With r2SCAN+D3(BJ)-ATM, we obtain for CsIrSe2 (P-3m1) a formation energy from the elements of -0.74 eV/atom. With RPA@PBEsol, we obtain for Pd2CuZn (C2/m) (remark: doubtful: it includes the strain energy of another functional's geometry) a formation energy from the elements of -0.31 eV/atom. Calculations on NbNiTi2 (#123) with DFT-r2SCAN yield a formation energy from the elements of -0.16 eV/atom. With SevenNet-l3i5 (machine-learned potential), we obtain for Cu2Sr (#227) a formation energy from the elements of 0.00 eV/atom. With DFT-PBEsol, we obtain for As2BGa2InP2 (#8) a formation energy from the elements of -0.12 eV/atom. With DFT (LDA), we obtain for GaIrO4 (#109) a formation energy from the elements of -1.60 eV/atom. Calculations on Nb2Ni3 (Immm) with DFT-PBEsol yield a formation energy from the elements of -0.21 eV/atom. Calculations on Ir2TaTi (#6) with optB88-vdW yield a formation energy from the elements of -0.74 eV/atom. With DFT-HSE06, we obtain for Al4NP3 (#221) a formation energy from the elements of -0.21 eV/atom. With SevenNet-l3i5 (machine-learned potential), we obtain for CuMg4Sc4Zn (#65) (remark: doubtful: it relaxed to a cell whose proportions differ from the given one's by over 8%) a formation energy from the elements of -0.15 eV/atom. Calculations on F6LiTa (#225) with DFT-HSE06 yield a formation energy from the elements of -3.38 eV/atom. With SevenNet-l3i5 (machine-learned potential), we obtain for MoNbPt2Rh2Zn2 (#21) a formation energy from the elements of -0.42 eV/atom. Calculations on As3Ga3InN (#6) with DFT-HSE06 yield a formation energy from the elements of -0.24 eV/atom. Calculations on ordered SrS0.25Se0.75 (#123) with DFT (LDA) yield a formation energy from the elements of -2.16 eV/atom. Calculations on ordered GaP0.25As0.5Sb0.25 (#82) with DFT-r2SCAN yield a formation energy from the elements of -0.39 eV/atom. As measured, ZnSnP2 (I-42d) has a formation enthalpy of -86.6 kJ/mol, or -0.224 eV/atom. Calculations on ZnSnP2 (P-4m2) with LAK yield a formation energy from the elements of -0.31 eV/atom. With LAK, we obtain for AtBa2CsO6 (#148) (remark: doubtful: it includes the strain energy of another functional's geometry) a formation energy from the elements of -1.85 eV/atom. With DFT-PBEsol, we obtain for Al3IrMg2 (#194) a formation energy from the elements of -0.42 eV/atom. With DFT-PBEsol, we obtain for MgMnO3 (#148) (remark: not the ground state) a formation energy from the elements of -2.20 eV/atom. With DFT-r2SCAN, we obtain for ordered Sn0.4375Si0.5625 (#160) a formation energy from the elements of 0.19 eV/atom. Calculations on AuPt2Zn5 (#139) with r2SCAN+rVV10+SOC (remark: doubtful: it includes the strain energy of another functional's geometry) yield a formation energy from the elements of -0.35 eV/atom. Calculations on GaSb3Se3Te3 (#6) with revTPSS (remark: doubtful: it includes the strain energy of another functional's geometry) yield a formation energy from the elements of -0.21 eV/atom. Calculations on Al5Co (#140) with DFT-HSE06 (remark: doubtful: it includes the strain energy of another functional's geometry) yield a formation energy from the elements of -0.21 eV/atom. Calculations on AuCu2PS4 (#121) with DFT (LDA) (remark: doubtful: it includes the strain energy of another functional's geometry) yield a formation energy from the elements of -0.28 eV/atom. Calculations on ordered Mg0.5Hg0.5S (#26) with DFT-r2SCAN yield a formation energy from the elements of -0.92 eV/atom. With WC, we obtain for BaCa2MgO (P4/mmm) a formation energy from the elements of -1.22 eV/atom. With DFT-PBEsol, we obtain for CuNi2Al3 (P4/mmm) a formation energy from the elements of -0.54 eV/atom. Calculations on CNV4 (#164) with DFT-PBEsol yield a formation energy from the elements of -0.80 eV/atom. With DFT-r2SCAN, we obtain for Co3SiTa8 (#89) a formation energy from the elements of -0.30 eV/atom. Calculations on Hf2MoAu (Fm-3m) with DFT-HSE06 yield a formation energy from the elements of -0.25 eV/atom. Experimentally, Pb3O4 (tetragonal, P42/mbc) has a formation enthalpy of -734.7 kJ/mol (298 K). Calculations on Pb3O4 (P21/c) with DFT-HSE06 (remark: doubtful: it includes the strain energy of another functional's geometry) yield a formation energy from the elements of -0.94 eV/atom. Calculations on CsH2NaPd (#107) with DFT-r2SCAN yield a formation energy from the elements of -0.24 eV/atom.